DFT results

[r2SCAN+D4] SiTe (Cmc2₁): modulus of rigidity (G) = 17 GPa, Young's modulus (Y) = 43 GPa
[r2SCAN+U] Sr3Fe2O5 (Immm) (remark: without LO-TO splitting): highest phonon wavenumber at q = 0 (without LO–TO splitting) = 567 1/cm
[r2SCAN+rVV10] In₂SnS (I4̄2d): formation energy = -0.3 eV atom⁻¹
[r2SCAN meta-GGA] Ca₆HfO₈ (Fm3̄m): maximum directional lattice thermal conductivity at room temperature from the Boltzmann transport equation with r2SCAN = 7.56 W/(m·K)
[phonons alone in PBEsol, with the spins held in order, at 300 K] U₂PtC₂ (I4/mmm): phonon-limited electron mean free path at room temperature = 6.8 nm, phonon contribution to the electrical resistivity at room temperature = 37.04 micro-ohm cm
[Ziman's formula (on r2SCAN's electron-phonon coupling, with PBEsol's spin-orbit correction)] Hf2MoSi2 (P4/mbm): temperature coefficient of the phonon-limited resistivity at room temperature (r2SCAN, with any spin-orbit correction) = 0.371 % per K
[r2SCAN meta-GGA] NdCd12 (I4/mmm) (remark: 4f moments left out): net spin moment = 0.0 μB/atom
[HSE06 hybrid DFT] Cs₇O₂I₃ (Cmmm): calculated Eg (direct) = 1.98 eV
[r2SCAN+U+rVV10] CsCoO2 (P21/c): V/N = 19 Å^3/atom
[r2SCAN meta-GGA] DyFe₄Be (P6/mmm), (112̄1) facet: surface energy γ = 2.1 J m-2
[r2SCAN+U] γ-NaFeO₂: ρ = 3.31 g/cm3, ΔE vs. competing phases = 10 meV atom⁻¹ [expt.: NaFeO2 (phase not stated): density 4.05 g/cm³]
[TASK] ZnBeTe2 (P-4m2): calculated TASK band gap indirectness (E_dir − Eg) = 0.59 eV